Simulation summary

| Compound | Space group | Case | Functional | Remark | Result |
|---|---|---|---|---|---|
| Zn4HgSeTe4 | P1 | +0.8% biaxial strain in the (001) plane | vdW-DF-cx | - | calculated band gap 0.7 eV |
| C5H4N2O2 | P21/m | at 3 GPa | LDA | doubtful | electron effective mass 3.03 m_e |
| Pd2Ba2SeS3 | P-1 | - | optB88-vdW | doubtful: it includes the strain energy of another functional's geometry | formation energy -1.5 eV/atom |
| RbRh3O6 | C2/m | on the lattice of RbCo3O6 | LDA | - | largest spin moment on one atom 0.337 μB |